Computed values

Calculations on BaBiO6P in No. 149 with r²SCAN+D3(BJ)-ATM (remark: without LO-TO splitting) yield a highest-frequency Γ mode without LO–TO splitting of 717 1/cm.
With r2SCAN, we obtain for PdNiIn2 in Fm-3m a lowest optical phonon frequency at Γ (imaginary shown as negative) of 96.97 1/cm.
With r2SCAN, we obtain for La5YAl2C2 in I4/mmm a density of states within about 0.4 eV of the Fermi energy of 0.620 states/eV per atom.
Calculations on AgAuLaPt in No. 160 with PET-MAD-S 1.6 (machine-learned potential) yield a bulk modulus of 81 GPa.
Calculations on InSn in No. 12 with PBEsol (remark: without LO-TO splitting) yield a highest-frequency Γ mode without LO–TO splitting of 116 1/cm.
Calculations on HfMo2VC4 in P4/mmm with PBEsol+DMFT yield a maximum dynamically screened moment of a d shell in the paramagnetic state of 0.224 μB, a maximum equal-time d-shell moment of 1.784 μB and a quasiparticle mass renormalization of 1.153.
With PET-MAD-S 1.6 (machine-learned potential), we obtain for ordered AlAs0.5Sb0.5 in No. 122 (biaxially strained by -1.2% in the (001) plane) a strain energy of 2.102 meV atom⁻¹ and a mean in-plane stress σ∥ (positive = tensile) of -1.089 GPa.
With TM, we obtain for NbPtS8Ta2 in No. 25 (remark: doubtful: it includes the strain energy of another functional's geometry) a formation enthalpy of -0.9 eV/atom.
Calculations on AgBiSe in Pnma with PET-MAD-S 1.6 (machine-learned potential) yield a formation enthalpy of -0.1 eV/atom.
Calculations on O2SrV in No. 12 with r2SCAN yield a maximum local spin moment of 2.482 μB.
With optPBE-vdW, we obtain for B4NbTi in No. 51 ((2,2) superlattice) a theoretical Eg of 0.0 eV.
With MACE-MPA-0 (machine-learned potential), we obtain for HfTaAg in P4/nmm a bulk modulus of 124 GPa.